First-principles data

According to DFT-r2SCAN, HfRu$_{3}$Be$_{2}$Al$_{6}$ (P6/mmm, No. 191) has a bulk modulus of 164 GPa.
According to DFT-r2SCAN, Ni$_{2}$Pt$_{3}$Au$_{2}$ (I4/mmm, No. 139) has a volume of 14.7 Å³/atom.
According to r2SCAN+U, Y17FeMo6O36 (P1) (remark: the magnetic order is undecided) has a net magnetic moment of 0.02 μB/atom.
At the r2SCAN+U+rVV10 level, Fe2O(NO3)4 (Fdd2) shows a density of 2.66 g/cm³ and an energy above competing phases of 22 meV/atom.
At the DFT-r2SCAN level, TlBa$_{6}$Sr$_{6}$(O$_{2}$)$_{13}$(100) (P-1, No. 2) shows a surface energy of 0.69 J/m2.
At the r2SCAN+rVV10 level, TlCoO$_{2}$(OH)$_{2}$ (Cm, No. 8) shows a formation energy of -1.02 eV/atom.
According to DFT-r2SCAN, RbScO$_{2}$ (P2$_{1}$2$_{1}$2$_{1}$, No. 19) has a shear modulus of 21 GPa and a Young's modulus of 55 GPa.
At the DFT-r2SCAN level, the (10-12) surface of BaAgP (P63/mmc) shows a surface energy of 0.65 J/m2.
At the DFT-r2SCAN level, Sc$_{2}$Nb$_{5}$C$_{5}$ (P-1, No. 2) shows a net magnetic moment of 0.00 μB/atom.
At the r2SCAN+U level, Na$_{2}$Ni$_{2}$Mo$_{3}$O$_{12}$ (Pna2$_{1}$, No. 33) (remark: the magnetic order is undecided) shows a largest atomic moment of 1.70 μB, a magnetisation of 0.00 T and a lead of parallel spins over the best other order of -1.9 meV per magnetic atom.
According to DFT-r2SCAN, Ge$_{2}$Nb$_{3}$Te$_{5}$ (Pm-3m, No. 221) (remark: the magnetic order is undecided) has a largest atomic moment of 0.60 μB, a magnetisation of 0.10 T, a size of the spin polarisation at Fermi level of 91 % and a lead of parallel spins over the best other order of 2 meV per magnetic atom.
At the DFT-PBEsol level, BaPa$_{2}$P$_{4}$(211) (I-42d, No. 122) shows a surface energy of 1.02 J/m2.